First-principles data

At the PBEsol + Boltzmann transport with a constant mean free path level, L12 scandium trialuminide (space group Pm-3m) (r2SCAN structure) (remark: the same calculation in r2SCAN missed its lab check) shows a single-band carrier concentration at 295 K from the absolute value of the mean R_H of 19.7 ×10²² cm⁻³ and a Hall mobility μ_H at 295 K per nanometer of mean free path of 0.242 cm² V⁻¹ s⁻¹.